Computed values

We ran DD-PBE0 on HSE06 geometries on Re on the Si site in α-quartz SiO2 in P3221, trigonal (charge 0, spin 1/2, about C2 symmetry, nucleus: Si with 4 O at 1.60 to 1.63 Å, 3.13 Å from the atom with the most spin, mean of 2 alike) and found that its net spin on the atom (in its Voronoi cell) is 0.004 electrons. When Co on the La site in hexagonal La2O3 (charge -1, spin 3/2, about C3v symmetry, nucleus: La with 7 O at 2.37 to 2.84 Å, 3.92 Å from the atom with the most spin, mean of 6 alike) is calculated with DD-PBE0 on HSE06 geometries, the net spin on the atom (in its Voronoi cell) is 0.003 electrons.